DFT results

Task: estimate the ωB97M-V//ωB97X-D3(BJ) result for gaseous ReMe4 (name: tetramethylrhenium).
Answer: weight of Re-centered 5d orbitals in the vertical-ionization hole orbital 88 %, weight of H-centered 1s orbitals in the vertical-ionization hole orbital 11 % and root-mean-square radius of the orbital emptied on vertical ionisation 1.4 Å

Q: What does ωB97M-V//ωB97X-D3(BJ) give for gaseous ReH4 (name: rhenium tetrahydride)?
A: The weight of Re-centered 5d orbitals in the vertical-ionization hole orbital is 100 % and the root-mean-square radius of the orbital emptied on vertical ionisation is 1.2 Å.

Q: What does ωB97M-V//ωB97X-D3(BJ) give for gaseous Re(OH)3 (name: trihydroxorhenium)?
A: The weight of Re-centered 5d orbitals in the vertical-ionization hole orbital is 65 %, the weight of Re-centered 6s orbitals in the vertical-ionization hole orbital is 32 % and the root-mean-square radius of the orbital emptied on vertical ionisation is 1.4 Å.